{"formula": "calcium cobalt ruthenium boride (CaCoRu2B2)", "sg": "Cmmm, No. 65", "case": "99Ru Mössbauer parameters", "xc": "r2SCAN", "δIS (Ru, rel. to Ru metal) [mm/s]": -0.20, "Ru quadrupole interaction eQV_zz [mm/s]": 0.52, "electric field gradient Vzz at Ru [×10²¹ V/m²]": 6.76, "asymmetry parameter of the electric field gradient at Ru": 0.36}